Simulation summary

crystal & symmetry & theory & result \\
\hline
Co4 Ir5 & Immm, orthorhombic & DFT-r2SCAN & elastic shear modulus 137 GPa; Young modulus 354 GPa \\
Ba4 H6 Lu3 Na1 O6 & P21/c, monoclinic & DFT-r2SCAN & E_f -2.12 eV per atom \\